Computed values

r2SCAN+rVV10 run on MnCd₄SeS₄ (I4̄) finished: hole mass (in the ab plane) = 2.0 m_e, hole mass (along c) = 1.2 m_e
r2SCAN+rVV10 run on PdBi₁₄Br₁₆ (P1̄) finished: hole mass (at 15° from c) = 0.95 m_e, hole mass (at 18° from [011]) = 1.6 m_e, hole mass (at 5° from the normal to the bc plane) = 14 m_e
r2SCAN meta-GGA run on Na3ScTi2Se6 (C2/m) finished: hole mass (along a) = 6.3 m_e, hole mass (along b) = 43 m_e
r2SCAN+rVV10 run on TiKPSe₅ (C2/m) finished: hole mass (along c) = 0.93 m_e, hole mass (along b) = 1.9 m_e, hole mass (normal to the bc plane) = 12 m_e
r2SCAN+rVV10 run on C₁₀H₁₈N₂O₂ (P1̄) finished: hole mass (at 19° from c) = 7.6 m_e
r2SCAN+U run on IrMn₂Ba₃O₉ (R3̄m) finished: hole mass (in the ab plane) = 14 m_e, hole mass (along c) = 3.1 m_e
r2SCAN+rVV10 run on Cu(HSeO3)2·2H2O (P21/c) finished: hole mass (along b) = 13 m_e, hole mass (at 2° from the normal to the ab plane) = 16 m_e, hole mass (at 2° from a) = 34 m_e
r2SCAN meta-GGA run on CaSeO₄ (calcium selenate) (P6₄22) finished: hole mass (in the ab plane) = 5.6 m_e, hole mass (along c) = 4.5 m_e
r2SCAN+U run on WP₄O₁₂ (C2/c) finished: hole mass (at 2° from a) = 14 m_e, hole mass (along b) = 27 m_e
r2SCAN+rVV10 run on AsSeCl (P2₁/c) finished: hole mass (at 12° from the normal to the ab plane) = 0.62 m_e, hole mass (at 12° from a) = 1.3 m_e, hole mass (along b) = 2.2 m_e
r2SCAN+U run on V₂O₃ (vanadium(III) oxide) (P1) finished: hole mass (at 7° from c) = 8.7 m_e, hole mass (at 13° from the normal to the bc plane) = 31 m_e, hole mass (at 14° from b) = 34 m_e
r2SCAN meta-GGA run on ZrMgY₂O₆ (P2₁/c) finished: hole mass (at 3° from the normal to the ab plane) = 1.2 m_e, hole mass (along b) = 6.1 m_e, hole mass (at 3° from a) = 10 m_e
r2SCAN meta-GGA run on Ag₂LaF₁₁ (Ibam) finished: hole mass (along b) = 3.8 m_e, hole mass (along a) = 3.8 m_e, hole mass (along c) = 42 m_e
r2SCAN meta-GGA run on Gd₃RbF₁₀ (P6₃mc) finished: hole mass (in the ab plane) = 25 m_e
r2SCAN+rVV10 run on C₄H₈Br₄Si (P4̄2₁c) finished: hole mass (in the ab plane) = 12 m_e, hole mass (along c) = 6.8 m_e
r2SCAN+U run on FeSeO4 (Cmcm) finished: hole mass (along a) = 3.9 m_e